At the DFT-PBEsol level, tetragonal RuRhAl2 [#123] (SL with (m, n) = (1, 1)) (remark: doubtful) shows a density of states within about 0.4 eV of the Fermi level of 0.408 states/eV per atom.
At the vdW-DF-cx level, hexagonal YRu3B2 [#191] shows a density of states within about 0.4 eV of the Fermi level of 0.677 states/eV per atom.
According to LAK, Mg3LuSc2 [P-3m1] has a density of states within about 0.4 eV of the Fermi level of 0.868 states/eV per atom.
According to DFT-PBEsol, tetragonal TaTiAl2 [#123] (SL with (m, n) = (1, 1)) has a density of states within about 0.4 eV of the Fermi level of 0.678 states/eV per atom, a shear modulus (Hill average) of 70.51 GPa, a Young's modulus (Hill average) of 181.5 GPa, an elastic constant C11 of 287.9 GPa, an elastic constant C12 of 52.56 GPa and an elastic constant C13 of 98.19 GPa.
At the PW91 level, rock-salt HfC [Fm-3m] shows a density of states within about 0.4 eV of the Fermi level of 0.148 states/eV per atom, a Drude plasma energy (mean over directions) of 3.513 eV and a resistivity times mean free path, ρλ (mean over directions) of 27.64 10⁻¹⁶ Ω m².
At the DFT (LDA) level, rock-salt LaSe [Fm-3m] shows a density of states within about 0.4 eV of the Fermi level of 0.568 states/eV per atom.
At the DFT-PBEsol level, L12 AlCu3 shows a density of states within about 0.4 eV of the Fermi level of 0.297 states/eV per atom, a shear modulus (Hill average) of 53.15 GPa, a Young's modulus (Hill average) of 142.6 GPa, a highest zone-centre vibration of the computed cell of 302.6 cm⁻¹, an energy of mixing from Cu and Al in the Fm-3m structure of -190.8 meV/atom and a Poisson's ratio (Hill average) of 0.342. In the lab, AlCu3 (bcc, Im-3m) shows a Young's modulus of 81.4 GPa (polycrystal, 873 K).
At the TPSS level, AlB2-type zirconium diboride shows a density of states within about 0.4 eV of the Fermi level of 0.092 states/eV per atom.
At the DFT (r2SCAN) level, cubic platinum dibismuthide (remark: doubtful) shows a density of states within about 0.4 eV of the Fermi level of 0.315 states/eV per atom.
At the DFT (LDA) level, tetragonal Zr2Ir [#140] shows a density of states within about 0.4 eV of the Fermi level of 1.125 states/eV per atom.
At the DFT (LDA) level, tetragonal LaSnPb2 [#123] (remark: doubtful) shows a density of states within about 0.4 eV of the Fermi level of 0.547 states/eV per atom.
At the PBE+SOC level, B1 zirconium monocarbide shows a density of states within about 0.4 eV of the Fermi level of 0.161 states/eV per atom.
According to LDA (VWN), hcp magnesium metal has a density of states within about 0.4 eV of the Fermi level of 0.399 states/eV per atom, a Drude plasma energy (mean over directions) of 7.984 eV, a Drude plasma energy (in the basal plane) of 7.742 eV, a Drude plasma energy (along c) of 8.447 eV, a resistivity times mean free path, ρλ (mean over directions) of 8.986 10⁻¹⁶ Ω m² and a resistivity times mean free path, ρλ (in the basal plane) of 9.359 10⁻¹⁶ Ω m².
According to SCAN, D022 VAl3 [I4/mmm] has a density of states within about 0.4 eV of the Fermi level of 0.202 states/eV per atom.
According to DFT (r2SCAN), CsCl-type ruthenium aluminide has a density of states within about 0.4 eV of the Fermi level of 0.709 states/eV per atom.
At the DFT-PBE level, TaNb3 [Fm-3m] shows a density of states within about 0.4 eV of the Fermi level of 1.317 states/eV per atom.
According to SCAN, tetragonal ZrTiC2 [#123] has a density of states within about 0.4 eV of the Fermi level of 0.146 states/eV per atom.
According to LAK, RuOsAl2 [P4/mmm] has a density of states within about 0.4 eV of the Fermi level of 0.685 states/eV per atom and an energy of mixing from OsAl and RuAl in the Pm-3m structure of 0.923 meV/atom.
According to DFT-PBEsol, rhombohedral YTl [#166] has a density of states within about 0.4 eV of the Fermi level of 0.668 states/eV per atom, a shear modulus (Hill average) of 21.90 GPa, a Young's modulus (Hill average) of 59.00 GPa, an elastic constant C11 of 106.7 GPa, an elastic constant C12 of 49.50 GPa and an elastic constant C13 of 37.59 GPa.
At the DFT (LDA) level, cubic Zr4C3N [#221] shows a density of states within about 0.4 eV of the Fermi level of 0.200 states/eV per atom and an energy of mixing from ZrC and ZrN in the Fm-3m structure of -38.67 meV/atom.
According to DFT-PBEsol, rock-salt titanium mononitride has a density of states within about 0.4 eV of the Fermi level of 0.401 states/eV per atom, a Drude plasma energy (mean over directions) of 7.927 eV and a resistivity times mean free path, ρλ (mean over directions) of 5.931 10⁻¹⁶ Ω m². Experiment gives TiN (Fm-3m) a plasma energy of 7 eV.
According to DFT-PBEsol, L12 LiAl3 has a density of states within about 0.4 eV of the Fermi level of 0.323 states/eV per atom, a shear modulus (Hill average) of 39.87 GPa, a Young's modulus (Hill average) of 99.94 GPa, an elastic constant C11 of 132.7 GPa, an elastic constant C12 of 34.96 GPa and an elastic constant C44 of 34.77 GPa.
According to DFT-PBEsol, A15 triniobium tin [#223] has a density of states within about 0.4 eV of the Fermi level of 1.181 states/eV per atom.
According to DFT-PBEsol, cubic Au4Al3Ga5 [#215] has a density of states within about 0.4 eV of the Fermi level of 0.301 states/eV per atom, a highest zone-centre vibration of the computed cell of 259.8 cm⁻¹ and an energy of mixing from AuGa2 and AuAl2 in the Fm-3m structure of 5.386 meV/atom.